compound & system & method & remark & quadrupole coupling C_Q of ¹¹⁵In [MHz] \\
\hline
amorphous InGaZnO$_4$ & In atom (bonded to 5 O; to 6 O without the defect; 3.60 Å from the defect) at an O vacancy (charge +2; the missing O was bonded to 2 In and 2 Zn; nearest metals Zn at 2.2 Å, In at 2.4 Å, In at 2.4 Å, Ga at 3.0 Å and Zn at 3.5 Å) & HSE06 on r2SCAN geometries & such values missed their lab check, which had only other elements; a learned potential made the glass; includes a lasting rearrangement of the glass & 249 \\